Computed values

CCHCHCHCO adsorbed on Rh(211); optB88-vdW//rev-vdW-DF2 (remark: the same calculation in rev-vdW-DF2 missed its lab check); ΔEf (vs. CH4(g), H2O(g), H2(g)) 4.46 eV
interstitial oxygen in amorphous indium gallium oxide (In:Ga = 2:1), at a site where it rests at charge 0 as a peroxide ion, with O bonded to In at 2.10 Å, In at 2.12 Å, and O bonded to In at 2.27 Å, In at 2.33 Å, Fermi level at the conduction band minimum, against ½O2; DD-PBE0 (remark: a learned potential made the glass; not checked against measurements, and a related check on crystals missed; a single hole may be bound too weakly; one site in one model); E^f (q = -1) 0.59 eV
interstitial chlorine in amorphous indium zinc oxide (In:Zn = 1:2), at a site where it rests at charge -1 as a chloride ion, with Cl bonded to Zn at 2.30 Å, Zn at 2.43 Å, Zn at 2.46 Å, In at 2.92 Å, Fermi level at the conduction band minimum, against ½Cl2; HSE06 (relaxed in HSE06) (remark: a learned potential made the glass; not checked against measurements; one site in one model; includes a lasting rearrangement of the glass); E^f (q = -1) -0.40 eV
H atom adsorbed on Mo(110) at a C precoverage of 11.6 nm⁻², 1.12 nm² cell; RPBE//rev-vdW-DF2 (remark: the same calculation in rev-vdW-DF2 missed its lab check on clean surfaces; the surface itself rearranges; the layer has a lower arrangement that the search missed; the search may have missed a lower arrangement of the layer; may include a further rebuilding of the surface); ΔE_form, H2(g) reference -0.49 eV; shift in adsorption energy vs. the clean surface (positive if weaker) 0.09 eV
fluorine substituting for oxygen in amorphous InGaZnO4 with a low density of 5.53 g/cm³, at an O site originally bonded to Ga at 1.90 Å, Zn at 2.02 Å, In at 2.11 Å, Zn at 2.12 Å, Fermi level at the conduction band minimum, against ½F2 and ½O2; HSE06 (remark: a learned potential made the glass; not checked against measurements; one site in one model; the ion has left its site, so it's more like an interstitial near a neutral vacancy; includes a lasting rearrangement of the glass); E^f (q = -1) -0.04 eV
CH3C(CH2)(O)C(CH)CH2 on the (10-11) surface of ruthenium; RPBE//rev-vdW-DF2 (remark: the same calculation in rev-vdW-DF2 missed its lab check); ΔEf (vs. CH4(g), H2O(g), H2(g)) 6.89 eV
atomic N adsorbed on Si/Ti-terminated C54-TiSi2(131) (axes a < b < c); optB88-vdW//rev-vdW-DF2 (remark: the same calculation in rev-vdW-DF2 missed its lab check); E_form using NH3 gas and H2 gas as references -0.90 eV
a-Ga2O3 with interstitial O, at a site where it rests at charge 0 as a peroxide ion, with O bonded to Ga at 1.93 Å, Ga at 2.05 Å, and O bonded to Ga at 1.85 Å, Ga at 2.02 Å, Fermi level at the conduction band minimum, against ½O2; HISS (remark: a learned potential made the glass; not checked against measurements, and a related check on crystals missed; a single hole may be bound too weakly; one site in one model); E^f (q = -1) -0.65 eV
CH3N(CH2)CH2CH2N(CH3)CH3 on Co/Si-terminated CoSi(100); r²SCAN+rVV10//rev-vdW-DF2 (remark: the same calculation in rev-vdW-DF2 missed its lab check; the slab's lower magnetic state isn't used); ΔEf (vs. CH4(g), NH3(g), H2(g)) 4.72 eV
hydrogen interstitial near the heterointerface of an amorphous Al2O3 film on amorphous InGaZnO4, 6.5 Å into the amorphous InGaZnO4 from interface 2, bonded to 1 O at charge +1, bonded to 2 Zn at charge -1, Fermi level at the VBM of amorphous InGaZnO4, against H2 molecules; HSE06 (remark: one site in one model; not checked against measurements); defect formation energy E_f for q = +1 -3.15 eV; defect formation energy E_f for q = -1 4.07 eV
interstitial N2 molecule in 1:1:2 amorphous In-Ga-Zn oxide (ratio In:Ga:Zn), at a site beside a void where it rests at charge 0 as an N2 molecule, with N bonded to no metal, and N bonded to no metal, Fermi level at the conduction band minimum, against N2 gas; r2SCAN (remark: a learned potential made the glass; not checked against measurements; without dispersion; one site in one model); E^f (q = 0) 0.77 eV
CH3C(CH2)(CH3)NH2 on the (111) surface of iridium; optB88-vdW//rev-vdW-DF2 (remark: the same calculation in rev-vdW-DF2 missed its lab check); ΔEf (vs. CH4(g), NH3(g), H2(g)) 1.29 eV
C vacancy near the interface of SiO2 on 4H-SiC(11-20), 0.8 Å into the 4H-SiC from interface 2, at a site bonded to 1 O + 3 Si, Fermi level at the VBM of 4H-SiC, against graphite; HSE06 (remark: one site in one model; a charge may be bound only by the small cell; an unsure charge correction; not checked against measurements); defect formation energy E_f for q = -3 8.39 eV
Mo(N(CH3)2)3 adsorbate on the Si-terminated Mo3Si(110) slab; RPBE//rev-vdW-DF2 (remark: the same calculation in rev-vdW-DF2 missed its lab check); formation energy relative to Mo(s), CH4(g), NH3(g) and H2(g) 7.15 eV
PH2 adsorbed on Al-terminated theta-CuAl2(001); r²SCAN+rVV10//rev-vdW-DF2 (remark: the same calculation in rev-vdW-DF2 missed its lab check); E_form using PH3 gas and H2 gas as references -0.94 eV
cyclo[CH(SiI)CHCHCHCH] adsorbed on Si-terminated tetragonal MoSi2(112); r²SCAN+rVV10//rev-vdW-DF2 (remark: the same calculation in rev-vdW-DF2 missed its lab check); formation energy ΔEf with respect to gaseous HI, SiH4, CH4 and H2 3.91 eV
Ta(CO) adsorbed on Si-terminated TaSi2(10-12); optB88-vdW//rev-vdW-DF2 (remark: the same calculation in rev-vdW-DF2 missed its lab check; the surface itself rearranges); formation energy relative to Ta(s), CH4(g), H2O(g) and H2(g) 1.23 eV
a-InGaZnO (In:Ga:Zn = 2:2:1) with one O atom replaced by Cl, mean over sites, Fermi level at the conduction band minimum, against ½Cl2 and ½O2; HSE06 (remark: a learned potential made the glass; not checked against measurements); E^f (q = +1) 2.00 eV
an O vacancy near the interface of HfO2/SiO2 on Si(001), 0.1 Å into the amorphous HfO2 from interface 2, the first interface of SiO2 with HfO2, at a site bonded to 2 Hf + 1 Si, Fermi level at the VBM of Si, against O2 molecules; HISS (remark: one site in one model; a nearby site is lower; a lower state of another sort isn't counted; not converged with the cell's size; not checked against measurements); defect formation energy E_f for q = 0 6.01 eV
cyclo[C(CHCH3)CCCHCH] adsorbed on Si-terminated NiSi2(111); r²SCAN+rVV10//rev-vdW-DF2 (remark: the same calculation in rev-vdW-DF2 missed its lab check); E_form using CH4 gas and H2 gas as references 8.47 eV
cyclo[C(CHCH)CHCHCHCH] adsorbed on Al/Co-terminated CoAl(110); optB88-vdW//rev-vdW-DF2 (remark: the same calculation in rev-vdW-DF2 missed its lab check); E_form using CH4 gas and H2 gas as references 6.75 eV
interstitial F in amorphous In-Ga-Zn oxide (In:Ga:Zn = 3:1:2), at a site where it rests at charge -1 as a fluoride ion, with F bonded to In at 2.26 Å, In at 2.27 Å, In at 2.48 Å, Fermi level at the conduction band minimum, against ½F2; HSE06 (remark: a learned potential made the glass; not checked against measurements; one site in one model; includes a lasting rearrangement of the glass); E^f (q = -1) -2.69 eV
interstitial O in amorphous In-Ga-Zn-O with an In:Ga:Zn atomic ratio of 1:1:4, at a site where it rests at charge 0 as a peroxide ion, with O bonded to Zn at 2.00 Å, In at 2.23 Å, and O bonded to Zn at 1.97 Å, Zn at 1.98 Å, Fermi level at the conduction band minimum, against ½O2; HSE06 (remark: a learned potential made the glass; not checked against measurements, and a related check on crystals missed; one site in one model); E^f (q = 0) 0.75 eV
V_O near the a-SiO2/a-InGaZnO4 interface, 4.2 Å into the amorphous InGaZnO4 from interface 1, at a site bonded to 1 Ga + 2 In, Fermi level at the VBM of amorphous InGaZnO4, against O2 molecules; HSE06 (remark: one site in one model; not converged with the cell's size; not checked against measurements); defect formation energy E_f for q = 0 3.27 eV